Computed values

crystal, system, method, remark, log10 of the uptake rate on Cu(111) over that on SiO2 (150 °C), log10 of the uptake rate on Cu(111) over that on SiO2 (250 °C), log10 of the uptake rate on Cu(111) over that on SiO2 (350 °C)
bare Cu(111) as against amorphous SiO2 with 4.1 × 10¹⁴ OH/cm², "initial uptake of (diisopropylamino)silane after the inhibitor aniline (100 Pa; a full layer wherever it stays), precursor supplied at 10 Pa", transition-state theory on rev-vdW-DF2//r²SCAN+rVV10 (no better than guessing on published processes), "this method missed its lab check on sticking probabilities; first steps on ideal surfaces, not a film's selectivity; one patch of a glass that a learned potential made; the reference surface relaxed to a lower form; the slab has a lower form; this approach missed its lab check on selectivity; uptake on Cu(111) is rough", 0.1, 1.0, 1.9